According to LDA, a 2D sheet of HfNbSe4 in P2/m (1 layer) has an electronic density of states near the Fermi level (within about 0.2 eV) of 0.423 states/eV per atom.
At the LDA (VWN) level, a (100) surface slab of WMoSi4 (about 8 Å thick ({001} on the underlying tetragonal axes)) shows an electronic density of states near the Fermi level (within about 0.2 eV) of 0.564 states/eV per atom.
At the PBE+D3 level, LiC6 (10-10) in P6/mmm (3.7 Å film) shows an electronic density of states near the Fermi level (within about 0.2 eV) of 0.186 states/eV per atom.
According to PBEsol, the (10-10) surface of ZrOs2 in P63/mmc (13.4 Å film) has an electronic density of states near the Fermi level (within about 0.2 eV) of 1.134 states/eV per atom.
According to PBE, the (010) surface of TaNb in Cmmm (13.9 Å film) has an electronic density of states near the Fermi level (within about 0.2 eV) of 1.350 states/eV per atom.
According to PBE, the (10-10) surface of BiPd in P63/mmc (11.1 Å film) has an electronic density of states near the Fermi level (within about 0.2 eV) of 0.611 states/eV per atom.
According to r²SCAN+SOC, RuPb2 in P42/mnm (remark: doubtful) has an electronic density of states near the Fermi level (within about 0.2 eV) of 0.219 states/eV per atom.
According to r2SCAN, a (001) surface slab of W2MoSi6 (about 10 Å thick ({100} on the underlying tetragonal axes), with Ta for the outermost W) has an electronic density of states near the Fermi level (within about 0.2 eV) of 0.422 states/eV per atom.